compound & method & result \\
\hline
gas-phase ligand exchange Pt(MeCp)(CH3)3 + AlH(CH3)2 → PtH(MeCp)(CH3)2 + Al(CH3)3 & ωB97X-D3(BJ) & Pt-H distance (new bond in the first product) 1.54 Å; Pt-H Mayer bond order (new bond in the first product) 0.87; Hirshfeld charge on the Pt in the first product 0.41 e; Al-C distance (new bond in the second product) 1.96 Å; Al-C Mayer bond order (new bond in the second product) 1.05; Hirshfeld charge on the Al in the second product 0.59 e \\
ligand redistribution PtCl2(CO)2(g) + SiH(CH3)3(g) → PtHCl(CO)2(g) + SiCl(CH3)3(g) & ωB97X-D3(BJ) & Pt-H distance (new bond in the first product) 1.58 Å; Pt-H Mayer bond order (new bond in the first product) 0.85; Hirshfeld charge on the Pt in the first product 0.22 e; Si-Cl distance (new bond in the second product) 2.08 Å; Si-Cl Mayer bond order (new bond in the second product) 1.09; Hirshfeld charge on the Si in the second product 0.39 e \\